Calculated properties

With r²SCAN+U, we obtain for Ni(NO3)2 (space group Pa-3) an electron occupation of the 3d subshell per nickel atom of 8.2, a mean energy of the filled nickel 3d states measured from the valence band edge of -2.80 eV, an electron occupation of the 2p subshell per nitrogen atom of 1.8, a mean energy of the filled nitrogen 2p states measured from the valence band edge of -8.11 eV, an electron occupation of the 2p subshell per oxygen atom of 4.5 and a mean energy of the filled oxygen 2p states measured from the valence band edge of -3.62 eV.

With r²SCAN, we obtain for Nb2Mn3Si (space group P63/mmc) an electron occupation of the 4d subshell per niobium atom of 4.3, a niobium 4d band centre (filled states only, Fermi level at zero) of -2.29 eV, an electron occupation of the 3d subshell per manganese atom of 5.9, a manganese 3d band centre (filled states only, Fermi level at zero) of -2.00 eV, an electron occupation of the 3p subshell per silicon atom of 3.1 and a silicon 3p band centre (filled states only, Fermi level at zero) of -3.93 eV.

With r²SCAN+rVV10, we obtain for KBeGaCl4 (space group P21/m) an electron occupation of the 3p subshell per potassium atom of 6.0, a mean energy of the filled potassium 3p states measured from the valence band edge of -11.88 eV, an electron occupation of the 4s subshell per gallium atom of 1.9, a mean energy of the filled gallium 4s states measured from the valence band edge of -2.12 eV, an electron occupation of the 4p subshell per gallium atom of 0.7 and an electron occupation of the 3p subshell per chlorine atom of 5.4.

With r²SCAN+rVV10, we obtain for hydrohalite (NaCl·2H2O) an electron occupation of the 2p subshell per oxygen atom of 5.0, a mean energy of the filled oxygen 2p states measured from the valence band edge of -3.14 eV, an electron occupation of the 1s subshell per hydrogen atom of 0.4, a mean energy of the filled hydrogen 1s states measured from the valence band edge of -6.03 eV, an electron occupation of the 3p subshell per chlorine atom of 5.7 and a mean energy of the filled chlorine 3p states measured from the valence band edge of -0.37 eV.

Calculations on lanthanum magnesium pentaborate (space group P21/c) with r²SCAN yield an electron occupation of the 5d subshell per lanthanum atom of 1.1, a mean energy of the filled lanthanum 5d states measured from the valence band edge of -2.75 eV, an electron occupation of the 4f subshell per lanthanum atom of 0.2, a mean energy of the filled lanthanum 4f states measured from the valence band edge of -1.80 eV, an electron occupation of the 2p subshell per boron atom of 1.1 and a mean energy of the filled boron 2p states measured from the valence band edge of -5.05 eV.

With r²SCAN, we obtain for LaAuZnIn (space group F-43m) an electron occupation of the 5d subshell per lanthanum atom of 2.6, a lanthanum 5d band centre (filled states only, Fermi level at zero) of -2.81 eV, an electron occupation of the 4f subshell per lanthanum atom of 0.2, a lanthanum 4f band centre (filled states only, Fermi level at zero) of -1.99 eV, an electron occupation of the 5d subshell per gold atom of 9.6 and a gold 5d band centre (filled states only, Fermi level at zero) of -4.86 eV.

Calculations on Zn2Co3O8 (space group P-1) with r²SCAN+U yield an electron occupation of the 3d subshell per zinc atom of 9.9, a mean energy of the filled zinc 3d states measured from the valence band edge of -4.73 eV, an electron occupation of the 3d subshell per cobalt atom of 6.9, a mean energy of the filled cobalt 3d states measured from the valence band edge of -3.55 eV, an electron occupation of the 2p subshell per oxygen atom of 5.0 and a mean energy of the filled oxygen 2p states measured from the valence band edge of -3.36 eV.

Calculations on Ca2LaSe3 (space group Immm) with r²SCAN+rVV10 yield an electron occupation of the 5d subshell per lanthanum atom of 2.2, an electron occupation of the 4f subshell per lanthanum atom of 0.2, a lanthanum 4f band centre (filled states only, Fermi level at zero) of -3.32 eV, an electron occupation of the 4p subshell per selenium atom of 5.0 and a selenium 4p band centre (filled states only, Fermi level at zero) of -4.35 eV.

Calculations on Ba3Fe2SnO9 (space group P-3m1) with r²SCAN+U yield an electron occupation of the 5p subshell per barium atom of 5.9, a barium 5p band centre (filled states only, Fermi level at zero) of -9.98 eV, an electron occupation of the 3d subshell per iron atom of 5.6, an iron 3d band centre (filled states only, Fermi level at zero) of -5.69 eV, an electron occupation of the 5s subshell per tin atom of 0.6 and a tin 5s band centre (filled states only, Fermi level at zero) of -6.81 eV.

With r²SCAN+rVV10, we obtain for C9H7AgN2 (space group P21) an electron occupation of the 4d subshell per silver atom of 9.8, a mean energy of the filled silver 4d states measured from the valence band edge of -2.40 eV, an electron occupation of the 2p subshell per carbon atom of 2.8, a mean energy of the filled carbon 2p states measured from the valence band edge of -5.10 eV, an electron occupation of the 2p subshell per nitrogen atom of 3.7 and a mean energy of the filled nitrogen 2p states measured from the valence band edge of -4.60 eV.

With r²SCAN, we obtain for MgZr3N (space group Cmcm) an electron occupation of the 4d subshell per zirconium atom of 3.0, a zirconium 4d band centre (filled states only, Fermi level at zero) of -1.72 eV, an electron occupation of the 2p subshell per nitrogen atom of 4.1 and a nitrogen 2p band centre (filled states only, Fermi level at zero) of -4.94 eV.

Calculations on La5Rh2Pt2 (space group Cmce) with r²SCAN yield an electron occupation of the 5d subshell per platinum atom of 8.9 and a platinum 5d band centre (filled states only, Fermi level at zero) of -3.49 eV.

Calculations on Hf2ZrPd4As4 (space group Pm) with r²SCAN yield an electron occupation of the 5d subshell per hafnium atom of 3.0, a hafnium 5d band centre (filled states only, Fermi level at zero) of -3.23 eV, an electron occupation of the 4d subshell per zirconium atom of 3.1, a zirconium 4d band centre (filled states only, Fermi level at zero) of -2.97 eV, an electron occupation of the 4d subshell per palladium atom of 9.2 and a palladium 4d band centre (filled states only, Fermi level at zero) of -3.74 eV.

With r²SCAN, we obtain for Ti3Te (space group Pm-3m) an electron occupation of the 3d subshell per titanium atom of 3.1, a titanium 3d band centre (filled states only, Fermi level at zero) of -1.32 eV, an electron occupation of the 5s subshell per tellurium atom of 1.6, a tellurium 5s band centre (filled states only, Fermi level at zero) of -13.46 eV, an electron occupation of the 5p subshell per tellurium atom of 4.3 and a tellurium 5p band centre (filled states only, Fermi level at zero) of -5.50 eV.

With r²SCAN, we obtain for SrLaIr2Ga2 (space group P-3m1) an electron occupation of the 4s subshell per gallium atom of 1.3, a gallium 4s band centre (filled states only, Fermi level at zero) of -6.71 eV, an electron occupation of the 4p subshell per gallium atom of 2.2 and a gallium 4p band centre (filled states only, Fermi level at zero) of -2.76 eV.

Calculations on La2YbPdPt2Sn3 (space group Amm2) with r²SCAN yield an electron occupation of the 4f subshell per ytterbium atom of 13.7, an ytterbium 4f band centre (filled states only, Fermi level at zero) of -0.60 eV, an electron occupation of the 4d subshell per palladium atom of 9.2, a palladium 4d band centre (filled states only, Fermi level at zero) of -3.58 eV, an electron occupation of the 5d subshell per platinum atom of 9.0 and a platinum 5d band centre (filled states only, Fermi level at zero) of -3.38 eV.

With r²SCAN, we obtain for NaVP2S6 (space group Fdd2) an electron occupation of the 3d subshell per vanadium atom of 3.6, a mean energy of the filled vanadium 3d states measured from the valence band edge of -1.68 eV, an electron occupation of the 3p subshell per phosphorus atom of 2.9, an electron occupation of the 3p subshell per sulfur atom of 4.6 and a mean energy of the filled sulfur 3p states measured from the valence band edge of -2.92 eV.

Calculations on MgSc4Se5 (space group I4/m) with r²SCAN yield an electron occupation of the 3d subshell per scandium atom of 2.0, a scandium 3d band centre (filled states only, Fermi level at zero) of -3.24 eV, an electron occupation of the 4p subshell per selenium atom of 4.9 and a selenium 4p band centre (filled states only, Fermi level at zero) of -5.28 eV.

With r²SCAN, we obtain for TaVGeC (space group P63mc) an electron occupation of the 5d subshell per tantalum atom of 4.0, a tantalum 5d band centre (filled states only, Fermi level at zero) of -3.89 eV, an electron occupation of the 3d subshell per vanadium atom of 3.9, a vanadium 3d band centre (filled states only, Fermi level at zero) of -2.69 eV, an electron occupation of the 4s subshell per germanium atom of 1.4 and a germanium 4s band centre (filled states only, Fermi level at zero) of -9.19 eV.

With r²SCAN, we obtain for ThP2N4 (space group C2) an electron occupation of the 6d subshell per thorium atom of 1.7, a mean energy of the filled thorium 6d states measured from the valence band edge of -3.86 eV, an electron occupation of the 5f subshell per thorium atom of 0.6, a mean energy of the filled thorium 5f states measured from the valence band edge of -2.50 eV, an electron occupation of the 3p subshell per phosphorus atom of 1.7 and a mean energy of the filled phosphorus 3p states measured from the valence band edge of -5.95 eV.

With r²SCAN, we obtain for ordered Ba0.5Ca0.5AuP (space group P-3m1) an electron occupation of the 5p subshell per barium atom of 6.0, a barium 5p band centre (filled states only, Fermi level at zero) of -14.24 eV, an electron occupation of the 5d subshell per gold atom of 9.7, a gold 5d band centre (filled states only, Fermi level at zero) of -5.55 eV, an electron occupation of the 3p subshell per phosphorus atom of 4.5 and a phosphorus 3p band centre (filled states only, Fermi level at zero) of -3.55 eV.

With r²SCAN, we obtain for SrCaHf2O6 (space group Pmc21) an electron occupation of the 5d subshell per hafnium atom of 1.8, a mean energy of the filled hafnium 5d states measured from the valence band edge of -2.65 eV, an electron occupation of the 2p subshell per oxygen atom of 5.1 and a mean energy of the filled oxygen 2p states measured from the valence band edge of -1.60 eV.

Calculations on (H3O)2GeF6·2H2O (space group P21/c) with r²SCAN+rVV10 yield an electron occupation of the 4s subshell per germanium atom of 0.5, a mean energy of the filled germanium 4s states measured from the valence band edge of -6.94 eV, an electron occupation of the 4p subshell per germanium atom of 0.7, a mean energy of the filled germanium 4p states measured from the valence band edge of -4.04 eV, an electron occupation of the 2p subshell per oxygen atom of 5.0 and a mean energy of the filled oxygen 2p states measured from the valence band edge of -3.40 eV.

With r²SCAN, we obtain for LaCoSb2 (space group P4/nmm) an electron occupation of the 5d subshell per lanthanum atom of 2.3, a lanthanum 5d band centre (filled states only, Fermi level at zero) of -2.57 eV, an electron occupation of the 4f subshell per lanthanum atom of 0.2, a lanthanum 4f band centre (filled states only, Fermi level at zero) of -1.50 eV, an electron occupation of the 3d subshell per cobalt atom of 7.9 and a cobalt 3d band centre (filled states only, Fermi level at zero) of -1.97 eV.